Computed values

orthorhombic FeSi2 | TASK | calculated widest gap in the density of states around EF 1.149 eV | calculated electronic gap between occupied and empty levels 1.149 eV; vs expt.: band gap 0.87 eV (β, pseudo-direct, approximate)
Sb3ScSe3Te3 (#8), point defect Pb_Sb (site 2 of 3), sublattice concentration 1/9 | DD-RSH-CAM | calculated widest gap in the density of states around EF 0.458 eV | calculated electronic gap between occupied and empty levels 0.000 eV
Cd3HgSe2Te2 (Cmm2), S substituting for Te, 1 in 8 | mBEEF | calculated widest gap in the density of states around EF 0.540 eV | calculated electronic gap between occupied and empty levels 0.540 eV
Bi4SiTe7 (#164), point defect Sb_Bi (site 1 of 2), sublattice concentration 1/16 | TASK | calculated widest gap in the density of states around EF 0.934 eV | calculated electronic gap between occupied and empty levels 0.934 eV
BaOSb2Sr3 (#107) | DFT-HSE06 | calculated widest gap in the density of states around EF 1.409 eV | calculated electronic gap between occupied and empty levels 1.409 eV
chalcopyrite CdP2Si, point defect Te_Si, sublattice concentration 1/10 | DFT-PBEsol | calculated widest gap in the density of states around EF 0.582 eV | calculated electronic gap between occupied and empty levels 0.540 eV; vs expt.: undoped CdP2Si (I-42d): band gap 2.25 eV
AuNaPbTe2 (#2) | PBE0 | calculated widest gap in the density of states around EF 2.102 eV | calculated electronic gap between occupied and empty levels 2.102 eV
Al2O6Zn3 (#160) | BLYP | calculated widest gap in the density of states around EF 2.065 eV | calculated electronic gap between occupied and empty levels 2.065 eV